Crystal & Case & Functional & Result \\
\hline
first intermediate in the aqueous cleavage of the Si-Si bond of SiH(OH)2-SiH3 (a cluster model of silicon) by F⁻ with NH4⁺ & 3 further explicit waters, etchant at 1 mol/L, its parts already together, associative path; at this point: adduct & ωB97M-V/SMD//B3LYP-D4 & Si-Si Wiberg bond order (bond to the leaving group) 0.90; intrinsic atomic orbital charge on the central Si 1.26 e; intrinsic atomic orbital charge on the leaving Si 0.28 e; Si-F Wiberg bond order (new bond) 0.37 \\
intermediate in the aqueous oxidation of the Si-Si bond of SiH(OH)-Si on an edge of a ten-atom cage cut from silicon and capped with H, as on a (100) face (a cluster model of silicon) by peracetic acid with HF & 3 further explicit waters, etchant at 1 mol/L, its parts already together, multistep oxidation; at this point: adduct & ωB97M-V/SMD//B3LYP-D4 & Si-Si Wiberg bond order (bond to the leaving group) 0.88; intrinsic atomic orbital charge on the central Si 0.79 e; intrinsic atomic orbital charge on the leaving Si -0.01 e \\